We ran PBE0-D3(BJ) on r2SCAN+rVV10 geometries on one HCl molecule in OSG network (SiCOH) of composition Si27C18O45H54 with 1.5 silicon atoms per CH3 group (bottleneck geometry for a single cell: centre to nearest atom of the empty glass 1.96 Å, shortest guest–glass separation H···O 1.91 Å) (remark: not checked against measurements; the glass is a bond-switching model; a lower path may be missing) and found that its gas permeation barrier, taken as the maximum insertion energy along the easiest path through the glass with respect to the free gas is -0.15 eV and its activation energy for diffusion, from the most stable site to the top of the easiest path through the glass is 0.26 eV.

We ran PBE0-D3(BJ) on r2SCAN+rVV10 geometries on one CH4 molecule in amorphous SiO2 (densified) (remark: not checked against measurements; the glass is a bond-switching model) and found that its activation energy for permeation, from the gas phase to the top of the easiest path through the glass (median of 5 cells) is 2.60 eV and its median Ea for diffusion (highest transition state on the easiest route through the glass vs. the most stable site, n = 5 cells) is 2.58 eV.